First-principles data

α-cristobalite SiO2(101) with 2.4 OSiMe3 and 2.4 OH per nm², C atom (in a molecule with no bond to the surface; bonded to 2 H and 2 C; one of 2 alike) of intact adsorbed BuOH, coverage 0.61 per nm²
functional: r2SCAN ΔSCF on r2SCAN+rVV10 geometries
remark: its lab check passed, but had no case like this; one of several forms of this termination
core-level C 1s binding energy (from the vacuum level of the adsorbate-free surface, calibrated to one measured line): 289.40 eV

bare hexagonal La2O3(0001), C atom (bonded to 3 H and C; one of 2 alike) of intact adsorbed iPrOH, coverage 0.83 per nm²
functional: r2SCAN ΔSCF on r2SCAN+rVV10 geometries
remark: its lab check passed, but had no case like this; a little less sure, as it converged slowly
core-level C 1s binding energy (from the vacuum level of the adsorbate-free surface, calibrated to one measured line): 289.58 eV